First-principles data

alpha-magnesium hydride (P4_2/mnm); MS2; formation energy from the elements: -0.31 eV per atom; vs measured: formation enthalpy -75.3 kJ/mol (rutile)
Ba3Sr2Ti5O15 (C2/m); DFT (LDA); formation energy from the elements: -3.52 eV per atom